Within PBEsol, an Al_Zn center in Pd7ZnSb2As2 [C2/m, No. 12] (1 in 4) is found to have a ΔE_sub of -1.38 eV.

Within PBEsol, Al5Ga3As6Sb2 [Cm] is found to have an enthalpy of formation of -0.28 eV atom⁻¹.

Within PBEsol, Pb3CdS4 [Pm-3m, No. 221] is found to have an average DOS within approximately ±0.4 eV of the Fermi level of 0.140 states/eV per atom.

NaSrAs(110) [F-43m, No. 216] (15.1 Å film) was studied in HISS+SOC, where its electron affinity χ equals 2.38 eV.

Within AK13, a neutral Se vacancy in Pb7S5Se2 [I4/mmm] (28-atom cell) is found to have a theoretical energy gap between occupied and unoccupied states of 0.000 eV.

Within evGW@r2SCAN, AlVO4 [Cmcm, No. 63] is found to have a theoretical VBM–CBM gap of 6.77 eV.

Within GAM, a (001) surface slab of Ir2O2F3 (about 11 Å thick (on the ordered crystal's own axes)) is found to have a vacuum work function of 6.26 eV.

Within r2SCAN, Ti3CoPd2(101) [P4/mmm, No. 123] (10.8 Å film) (remark: doubtful) is found to have a vacuum work function of 3.76 eV.